Task: estimate the rev-vdW-DF2 result for the band of the Si-H stretch of SiH bonded to four Mo (one mode per cell) at the reacting site before the step SiH2* → SiH* + H* (earlier: SiH4 dissociates at its bond to H, then the fragment gives H to the face) on bare Mo(110) (1.1 nm² cell) (remark: such values missed their lab check in r2SCAN+rVV10).
Answer: band position (harmonic approximation) 2111 cm-1

Q: What does r2SCAN on HSE06 geometries give for Tc replacing Al in α-alumina (R-3c) (charge +1, spin 3/2, about C3 symmetry, nucleus: Tc with 6 O at 1.96 to 2.00 Å, part of the defect and with the most spin) (remark: transition-metal guests' couplings missed their lab check; the orbital term is left out, and may be large)?
A: The isotropic ⁹⁹Tc hyperfine coupling a is -343 MHz and the ⁹⁹Tc dipolar hyperfine constant b (A∥ = a + 2b) is 1.59 MHz.